crystal & space group & case & method & remark & result \\
\hline
Hf2SiGeO8 & Immm & - & DFT (PBE) & - & theoretical band gap E$_{g}$ 1.56 eV \\
orthorhombic Si$_{4}$C$_{3}$Ge & Pmm2 & Va$_\text{Ge}^{0}$ center, 32 atoms per supercell & r2SCAN meta-GGA & - & density of states within about 0.4 eV of the Fermi energy 0.063 states/eV per atom \\
Zr$_{2}$PtCu & - & (110)-oriented slab, thickness of about 9 Å, with substitution of the outermost Cu by Ag & DFT (PBEsol) & - & density of states within about 0.2 eV of the Fermi energy 0.912 states/eV per atom \\
GeBrI & P3m1 & sheet, 1 layer & r2SCAN meta-GGA & doubtful & electron affinity 3.52 eV \\
Ga2CO & R3m & F substituting for O, 1 in 7 & DFT (PBE) & doubtful: it includes the strain energy of another functional's geometry & substitutional energy 0.42 eV \\
trigonal ordered Cd$_{0.5}$Zn$_{0.5}$O(11-20) slab & P3m1 & d$_{slab}$ = 10.1 Å & DFT (PBEsol) & - & theoretical band gap E$_{g}$ 0.65 eV \\
Ru3Ir & Imm2 & - & DFT (PBE) & - & density of states within about 0.2 eV of the Fermi energy 0.786 states/eV per atom; mean Fermi velocity ⟨v$_{F}$⟩ 6.128 10⁵ m/s \\
monoclinic ordered In$_{0.8}$Ga$_{0.2}$As & Cm & Hg$_\text{In}$ center (site 4 of 4), substituted fraction x = 1/12 & r2SCAN meta-GGA & - & theoretical occupied-unoccupied gap 0.000 eV \\
orthorhombic FeCoNi$_{2}$ & Pmm2 & - & PET-OMat-S (machine-learned potential) & without LO-TO splitting & top zone-centre optical mode 273 cm⁻¹ \\
trigonal Ca$_{2}$NCl(11-20) slab & P-3m1 & d$_{slab}$ = 7.2 Å & DFT (PBEsol) & - & specific surface energy 1.00 J/m² \\
rhombohedral ZnSiN$_{2}$(11-20) slab & R3m & d$_{slab}$ = 9.3 Å & DFT-LDA & doubtful: it includes the strain energy of another functional's geometry & specific surface energy 1.60 J/m² \\
rhombohedral PbHgTe$_{2}$ & R3m & ultrathin sheet, 2-layer & optB86b-vdW & - & hole effective mass (harmonic mean over directions) 0.825 m_0 \\